Computed values

| Formula | Case | Functional | Result |
|---|---|---|---|
| [MoO2(C4H5O6)(OH)(H2O)](aq) | distorted octahedral, singlet, ligand bound by 1 alcohol OH and 1 carboxyl O, protonated at alcohol O, carboxyl O and coordinated alcohol O; ligand, in any protonation state: L-tartrate | ωB97M-V/SMD//B3LYP-D4 with no outer waters | Wiberg bond order from Mo to the ligand's carboxyl O 0.48; Wiberg bond order from Mo to the ligand's alcohol OH 0.17; lowest Wiberg bond order from Mo to oxo 1.76; highest Wiberg bond order from Mo to oxo 1.77; Wiberg bond order from Mo to hydroxide 0.81; Wiberg bond order from Mo to water 0.19 |
| [MoO3(C6H4NO2)(OH)]²⁻ in aqueous solution | distorted octahedral, singlet, ligand bound by 1 carboxyl O and 1 ring N; ligand, in any protonation state: picolinate | ωB97M-V/SMD//B3LYP-D4 with no outer waters | Wiberg bond order from Mo to the ligand's carboxyl O 0.24; Wiberg bond order from Mo to the ligand's ring N 0.20; lowest Wiberg bond order from Mo to oxo 1.41; highest Wiberg bond order from Mo to oxo 1.48; Wiberg bond order from Mo to hydroxide 0.47 |
| [MoO3(C2H3O2)2(H2O)]²⁻ in aqueous solution | distorted octahedral, singlet, ligand bound by 2 carboxyl O; ligand, in any protonation state: acetate | ωB97M-V/SMD//B3LYP-D4 with no outer waters | Wiberg bond order from Mo to the ligand's carboxyl O 0.26; lowest Wiberg bond order from Mo to oxo 1.50; highest Wiberg bond order from Mo to oxo 1.51; Wiberg bond order from Mo to water 0.22 |